First-principles data

[MS-B86bl] MgPtPdGe [F-43m], (110) surface, 6.6 Å film: computed band gap = 0.00 eV
[PBEsol+D3(BJ)] Cd2MgSe3 [Imm2], (010) slab, t_film = 12.8 Å (remark: doubtful: it includes the strain energy of another functional's geometry): surface energy γ = 0.60 J/m²
[PBEsol] La5Sn2Ge [Pbam]: average DOS within approximately ±0.4 eV of the Fermi level = 1.004 states/eV per atom
[N12] In4MgS8Sn [R3m]: average DOS within approximately ±0.4 eV of the Fermi level = 0.171 states/eV per atom
[optB88-vdW] PPd2Sn [Pnma], substitutional S impurity at the P site, 1 of 8 replaced: average DOS within approximately ±0.4 eV of the Fermi level = 0.333 states/eV per atom
[v2-sregTM] HgBi2 [P-3m1], (0001) surface, 10.7 Å film: average DOS within approximately ±0.2 eV of the Fermi level = 0.909 states/eV per atom
[HSE06] Al4Cu7PtRu2 [Amm2] (remark: doubtful: it includes the strain energy of another functional's geometry): E_form = -0.01 eV/atom
[PBEsol] GaPd2Sc [P6_3/mmc], (10-10) slab, t_film = 3.7 Å: average DOS within approximately ±0.2 eV of the Fermi level = 0.676 states/eV per atom
[r²SCAN] Fe2Hf3Si4 [C2/m], (010) surface, 5.8 Å film: E_vac − EF = 4.39 eV
[PET-OMat-S (machine-learned potential)] Fe5Si3 [P63/mcm], Ga substituting for Fe (15-fold site), 1 in 20: substitution energy = 0.91 eV
[r²SCAN] rock-salt AsSc [Fm-3m], (001) slab, t_film = 16.2 Å: surface energy γ = 0.74 J/m²
[r2SCAN+SOC] Ge4Si4Ti3W [P2], substitutional Ta impurity at the Ti site (next to 6 Ge, 4 Si, 2 Ti and 2 W), 1 of 6 replaced: average DOS within approximately ±0.4 eV of the Fermi level = 0.373 states/eV per atom
[r2SCAN+D3(BJ)] Zr2Ge3SiN8 [R3m]: computed widest gap in the density of states around EF = 2.310 eV, computed HOMO-LUMO energy gap ΔEHL = 2.310 eV
[r²SCAN] B2CY [Pbam], (010) slab, t_film = 3.4 Å: average DOS within approximately ±0.2 eV of the Fermi level = 0.446 states/eV per atom
[LDA] Al3CoCu2LiScZr [Pm] (remark: doubtful: it includes the strain energy of another functional's geometry): ΔH_mix relative to Sc2ZrCoCu2Al3 (Amm2) and Li2ZrCoCu2Al3 (Amm2) = 27.74 meV atom⁻¹
[r2SCAN-L] ordered Mg0.75Cd0.25O [Pmn2_1], substitutional Cu impurity at the Mg site (site 2 of 2), 1 of 12 replaced (remark: doubtful): computed widest gap in the density of states around EF = 0.751 eV
[PBEsol] MgTiPt6 [P4/mmm], Nb substituting for Ti, 1 in 4: average DOS within approximately ±0.4 eV of the Fermi level = 0.544 states/eV per atom
[LC-ωPBE] Cd12Hg4PS15 [Imm2] (remark: doubtful): largest on-site spin moment = 0.463 μB
[PET-OMat-S+D3(BJ) (machine-learned potential)] Zr3S4Se2 [P-3m1], neutral S vacancy (site 1 of 2), 36-atom cell, from the pure elements: ΔEf = 3.69 eV
[r²SCAN] Ta6W5Al [C2/m], neutral Ta vacancy (next to 1 Al, 6 Ta and 7 W), 24-atom cell, from the pure elements: ΔEf = 4.87 eV
[MS2] C2HfW2 [R-3m], neutral W-on-Hf antisite defect, pure-element reservoirs, 35-atom supercell (remark: doubtful: it includes the strain energy of another functional's geometry): ΔEf = 2.85 eV
[MS0] Ag3AsS4 [Pmn2_1], (100) slab, t_film = 3.9 Å (remark: doubtful: it includes the strain energy of another functional's geometry): surface energy γ = 0.33 J/m²
[mBEEF] Mg2Si [P4/nmm], neutral interstitial O, 24-atom simulation cell, Mg-rich chemical potentials (remark: doubtful: it includes the strain energy of another functional's geometry): ΔEf = -4.00 eV
[PBEsol] HfN4Se2Ti3 [Cm]: average DOS within approximately ±0.4 eV of the Fermi level = 0.136 states/eV per atom, ΔH_mix relative to Ti2N2Se (P-3m1) and Hf2N2Se (P-3m1) = 20.43 meV atom⁻¹
[HSE06] S5SeZn6 [P31m], (10-10) slab, t_film = 17.2 Å: surface energy γ = 0.41 J/m²
[HSE06] Ga5Ir6Ni [Immm]: average DOS within approximately ±0.4 eV of the Fermi level = 0.128 states/eV per atom, electron spin polarization in an energy window around EF = -1.17 %, largest on-site spin moment = 1.326 μB
[optB88-vdW] Pt5SSe4Te5 [P3m1], neutral Te vacancy (site 4 of 5), pure-element reservoirs, 45-atom supercell (remark: doubtful: it includes the strain energy of another functional's geometry): ΔEf = 1.03 eV
[r²SCAN] Co2Sc3Si4 [C2/m], (010) slab, t_film = 7.8 Å: E_vac − EF = 4.26 eV
[HISS] BiKTe2 [R-3m], (10-10) slab, t_film = 7.8 Å: computed band gap = 0.21 eV
[r²SCAN] Ir7Mn [I4/mmm], neutral Mn vacancy, 32-atom host supercell: average outward relaxation of the first-neighbor shell around the defect = -0.039 Å, maximum displacement of a host atom from its unrelaxed position = 0.040 Å
[HSE06] F4HKOTe [P2_1]: computed widest gap in the density of states around EF = 6.717 eV, computed HOMO-LUMO energy gap ΔEHL = 6.717 eV
[PBEsol] In5LaRh6 [Cmmm], neutral In vacancy (site 3 of 3), pure-element reservoirs, 36-atom supercell: ΔEf = 2.54 eV